formula; symmetry; case; functional; remark; result
Nb2MoCo9; R3m; -; SevenNet-l3i5 (machine-learned potential); -; bulk modulus 221 GPa
Na7Al3O8; P-1; neutral V_Al defect (site 1 of 3), 36 atoms per supercell, pure elements as reference; PBEsol+D3; doubtful: it includes the strain energy of another functional's geometry; E_f 12.09 eV